First-principles data

1. bare Cu(111) versus amorphous SiO2 with 4.1 OH per nm², initial uptake of HfI4 after the inhibitor bis(dimethylamino)dimethylsilane (100 Pa; a layer with a one-molecule gap in each cell wherever it stays), precursor at 10 Pa: transition-state theory on optB88-vdW//r2SCAN+rVV10 (no better than guessing on published processes) (remark: r2SCAN+rVV10 missed its lab check on sticking probabilities; first steps on ideal surfaces, not a film's selectivity; one patch of a glass that a learned potential made; the reference surface relaxed to a lower form; the slab has a lower form; this approach missed its lab check on selectivity; uptake on Cu(111) may be too high; uptake on SiO2 may be too high) log10 uptake rate on Cu(111) minus log10 uptake rate on SiO2 at 150 °C 0.5, log10 uptake rate on Cu(111) minus log10 uptake rate on SiO2 at 250 °C 1.4, log10 uptake rate on Cu(111) minus log10 uptake rate on SiO2 at 350 °C 1.2